| Compound | System | Method | Remark | Quadrupole coupling C_Q of ¹⁷O [MHz] |
|---|---|---|---|---|
| InGaZnO4 (amorphous) | O atom (bonded to 3 In and 1 Ga; 3.58 Å from the defect) at an O vacancy holding one H (charge -1; as H on metal; the missing O was bonded to 3 In and 1 Ga; nearest metals In at 2.1 Å, In at 2.3 Å, Ga at 2.4 Å, In at 2.6 Å and Ga at 3.7 Å) | LAK on r2SCAN geometries | such values missed their lab check; a learned potential made the glass; metals trap two of the electrons, and in HSE06 such forms are almost never as stable as charge +1 | -1.82 |